Calculated properties

With r²SCAN, we obtain for monoclinic Ba2NbF8 (barium niobium fluoride) in Cm a site-averaged Nb spin moment (incl. induced contributions) of 1 μ_B.
With r²SCAN, we obtain for orthorhombic Pt2Cu2P (platinum copper phosphide) in Ccc2 a reflectivity at 450 nm of 47 %, a reflectivity at 550 nm of 47 %, a reflectivity at 633 nm of 45 % and a reflectivity at 650 nm of 45 %.